Calculations on CoAg₂Cu₂ (I4/mmm) (under biaxial strain of +1% in the (001) plane) with DFT (PBEsol) yield an average volume per atom of 13 Å³ per atom.
With r2SCAN-L, we obtain for NbAu₄ (I4/m) an average volume per atom of 18 Å³ per atom.